First-principles data

crystal  method  energy at the lower step edge relative to the terrace [eV]
a single Ni adatom at a B step (with a triangular microfacet) of Cu(111)  RPBE  -0.697